First-principles data

## Si2N2O [Cmc21], B on Si's site next to O on N's site, charge -1, spin 1/2, about C1 symmetry, nucleus: N with 1 B at 1.54 Å and 2 Si at 1.69 to 1.71 Å, 1.54 Å from the atom with the most spin
HSE06 results
remark: this charge is never the stable one
a_iso(¹⁴N): 51.3 MHz
nitrogen-14 anisotropic hyperfine parameter (A∥ − a)/2: 2.30 MHz
¹⁴N nuclear quadrupole coupling constant: -2.18 MHz
quadrupole asymmetry parameter: 0.87
local spin population from Voronoi analysis: 0.062 electrons
local s-channel spin population (PAW-sphere projection): 0.015 electrons

## cubic Y2O3, hydrogen in an interstitial position neighboring a substitutional nitrogen impurity at the oxygen site, charge +1, spin 1/2, about C1 symmetry, nucleus: N with 1 H at 1.04 Å and 4 Y at 2.40 to 2.60 Å, part of the defect and with the most spin
PBEsol on HSE06 geometries results
remark: this charge is never the stable one
a_iso(¹⁴N): 13.9 MHz
nitrogen-14 anisotropic hyperfine parameter (A∥ − a)/2: 28.6 MHz
local spin population from Voronoi analysis: 0.581 electrons

## alpha-GaN, substitutional manganese impurity at the gallium site, charge +1, spin 3/2, about Cs symmetry, nucleus: N with 1 Mn at 1.88 Å and 3 Ga at 2.00 to 2.01 Å, 1.88 Å from the atom with the most spin
PBEsol on HSE06 geometries results
a_iso(¹⁴N): -2.02 MHz
nitrogen-14 anisotropic hyperfine parameter (A∥ − a)/2: -1.33 MHz
¹⁴N nuclear quadrupole coupling constant: 0.85 MHz
local spin population from Voronoi analysis: 0.000 electrons

## w-AlN, vacant nitrogen site neighboring a substitutional zinc impurity at the aluminum site, charge +1, spin 1/2, about Cs symmetry, nucleus: N with 4 Al at 1.85 to 1.91 Å, 1.85 Å from the atom with the most spin, mean of 2 alike
DD-PBE0 on HSE06 geometries results
a_iso(¹⁴N): 5.21 MHz
nitrogen-14 anisotropic hyperfine parameter (A∥ − a)/2: 1.55 MHz
¹⁴N nuclear quadrupole coupling constant: 0.45 MHz
local spin population from Voronoi analysis: 0.029 electrons

## polar orthorhombic HfO2 [Pca2_1], hydrogen in an interstitial position neighboring a substitutional nitrogen impurity at the oxygen site, charge +1, spin 1/2, on the O site with 3 Hf at a mean 2.10 Å, about C1 symmetry, nucleus: N with 1 H at 1.02 Å and 3 Hf at 2.13 to 2.49 Å, part of the defect and with the most spin
DD-PBE0 on HSE06 geometries results
remark: this charge is never the stable one; the electron may be partly the host's own
a_iso(¹⁴N): 16.8 MHz
nitrogen-14 anisotropic hyperfine parameter (A∥ − a)/2: 32.2 MHz
local spin population from Voronoi analysis: 0.618 electrons

## HfZrO4 [Pc], N on O's site next to Sc on Hf's site, polar orthorhombic phase, Hf and Zr in alternate (001) planes, charge +1, spin 1/2, on the O site with 2 Hf and 1 Zr at a mean 2.11 Å, about C1 symmetry, nucleus: N with 1 O at 1.39 Å, 1 Sc at 2.08 Å and 1 Zr at 2.21 Å, part of the defect and with the most spin
r²SCAN on HSE06 geometries results
remark: in a test radical the isotropic part was over 25% off the all-electron value
a_iso(¹⁴N): 53.5 MHz
nitrogen-14 anisotropic hyperfine parameter (A∥ − a)/2: 39.9 MHz

## beta-Si3N4, substitutional vanadium impurity at the silicon site, charge -2, spin 3/2, about Cs symmetry, nucleus: N with 2 Si at 1.63 to 1.65 Å and 1 V at 1.98 Å, 1.98 Å from the atom with the most spin, mean of 2 alike
DD-PBE0 on HSE06 geometries results
a_iso(¹⁴N): -3.18 MHz
nitrogen-14 anisotropic hyperfine parameter (A∥ − a)/2: 0.29 MHz
¹⁴N nuclear quadrupole coupling constant: 1.34 MHz
local spin population from Voronoi analysis: 0.054 electrons

## h-BN [P63/mmc], Be on B's site next to a vacancy of N, at the measured lattice, charge -1, spin 1/2, about C2v symmetry, nucleus: N with 3 B at 1.43 to 1.47 Å, 1.47 Å from the atom with the most spin, mean of 2 alike
DD-PBE0 on HSE06 geometries results
a_iso(¹⁴N): -3.09 MHz
nitrogen-14 anisotropic hyperfine parameter (A∥ − a)/2: 0.20 MHz
¹⁴N nuclear quadrupole coupling constant: 0.52 MHz
local spin population from Voronoi analysis: 0.006 electrons

## zincblende GaAs [F-43m], substitutional oxygen impurity at the arsenic site neighboring a substitutional nitrogen impurity at the arsenic site, charge 0, spin 1/2, about Cs symmetry, nucleus: N with 4 Ga at 2.03 to 2.07 Å, part of the defect, 2.07 Å from the atom with the most spin
HSE06 results
remark: this charge is never the stable one
a_iso(¹⁴N): 35.9 MHz
nitrogen-14 anisotropic hyperfine parameter (A∥ − a)/2: 3.74 MHz
¹⁴N nuclear quadrupole coupling constant: -0.38 MHz
quadrupole asymmetry parameter: 0.10
local spin population from Voronoi analysis: 0.087 electrons
local s-channel spin population (PAW-sphere projection): 0.012 electrons

## zircon (ZrSiO4), substitutional nitrogen impurity at the oxygen site neighboring a substitutional lanthanum impurity at the zirconium site, charge 0, spin 1, about Cs symmetry, nucleus: N with 1 Si at 1.79 Å, 1 Zr at 2.29 Å and 1 La at 2.67 Å, part of the defect and with the most spin
DD-PBE0 on HSE06 geometries results
remark: the ground state is unsure
a_iso(¹⁴N): 21.1 MHz
nitrogen-14 anisotropic hyperfine parameter (A∥ − a)/2: -21.0 MHz
¹⁴N nuclear quadrupole coupling constant: -5.29 MHz
local spin population from Voronoi analysis: 1.700 electrons

## HfSiO4 [I41/amd], N on O's site next to N on O's site, charge +1, spin 1/2, about C1 symmetry, nucleus: N with 1 N at 1.37 Å, 1 Si at 1.76 Å and 2 Hf at 2.25 to 2.39 Å, part of the defect, 1.37 Å from the atom with the most spin
r²SCAN on HSE06 geometries results
remark: a lower, rearranged state exists; in a test radical the isotropic part was over 25% off the all-electron value
a_iso(¹⁴N): 17.7 MHz
nitrogen-14 anisotropic hyperfine parameter (A∥ − a)/2: 12.2 MHz